trigonal In2MgNd3 (space group P-3m1)
functional: r²SCAN
remark: 4f moments left out
total magnetic moment per atom: 0.00 μB per atom

Li2HgSBr2 (space group Cmc21)
functional: HSE06+D3
total magnetic moment per atom: 0.00 μB per atom

orthorhombic InAgTi4 (space group Cmmm)
functional: r²SCAN
total magnetic moment per atom: 0.00 μB per atom

rhombohedral SnFe3Si (space group R-3m)
functional: r²SCAN
total magnetic moment per atom: 1.31 μB per atom

Mg16OS15 (space group I-43m)
functional: r²SCANh
total magnetic moment per atom: 0.00 μB per atom

Zr2B (space group P42/mnm)
functional: r²SCAN
total magnetic moment per atom: 0.00 μB per atom

ZnGaAsS (space group Pmm2)
functional: HSE06+D3
total magnetic moment per atom: 0.00 μB per atom

AgIn16Nb15O48 (space group P1)
functional: r²SCAN+rVV10
total magnetic moment per atom: 0.00 μB per atom